Calculated properties

[DFT (r2SCAN)] tetragonal MnNi2V5 (P-4m2): net magnetization = 0.00 μB/atom
[DFT (r2SCAN)] tetragonal Cs3N2Pr (P-42_1m) (remark: 4f moments left out; the magnetic order is undecided): net magnetization = 0.08 μB/atom
[r2SCAN+rVV10] tetragonal NaBF4 (sodium tetrafluoroborate) (P4/nmm): net magnetization = 0.00 μB/atom
[r2SCAN+rVV10] TcCCl7 (P-1): net magnetization = 0.00 μB/atom
[DFT (r2SCAN)] orthorhombic Cs2NiO3 (Pbcm): net magnetization = 0.00 μB/atom
[r2SCAN+rVV10] triclinic BiCu3O4 (P-1): net magnetization = 0.06 μB/atom
[DFT (r2SCAN)] orthorhombic Mn4NTi4 (Pmna): net magnetization = 0.08 μB/atom
[r2SCAN+rVV10] rhombohedral P4S3 (phosphorus sesquisulfide) (R3m): net magnetization = 0.00 μB/atom